cubic CrZrF₆ (#225) was studied in PBE, where its net magnetization equals 0.50 μB/atom.
rhombohedral CaNi₄O₈ (#166) (-3.6% biaxial strain in the (0001) plane) was studied in LDA, where its net magnetization equals 0.13 μB/atom.
cubic MoNiSi (#216) was studied in PBEsol, where its net magnetization equals 0.45 μB/atom.
monoclinic EuGa₂Al₂O₇ (#15) was studied in PBE+U, where its net magnetization equals 0.58 μB/atom.
Within PBE, rhombohedral LaCeH₆ (#166) (+3% biaxial strain in the (11-20) plane) is found to have a net magnetization of 0.13 μB/atom.
Within PBE, cubic KFe₂S₆ (#227) (at 8 GPa) (remark: not the ground state) is found to have a net magnetization of 0.29 μB/atom.
Within PBE, orthorhombic PtNi₅ (#65) (+2% uniaxial strain along [001]) is found to have a net magnetization of 0.60 μB/atom.
orthorhombic La₂FeAlO₆ (#47) was studied in rev-vdW-DF2, where its net magnetization equals 0.20 μB/atom.